Calculations on the thallium strontium chloride Tl3SrCl5 in Cm with r2SCAN+rVV10 yield a mean atomic volume of 28.9 Å³/atom.
Calculations on Cs4TiGeO6 in Cmc21 with r2SCAN+rVV10 yield a mean atomic volume of 21.5 Å³/atom.
With r2SCAN+rVV10, we obtain for LiGaPo2 in Pna21 a mean atomic volume of 32.5 Å³/atom.
Calculations on the lead titanium sulfide PbTiS2 in R-3m with r2SCAN yield a mean atomic volume of 22.4 Å³/atom.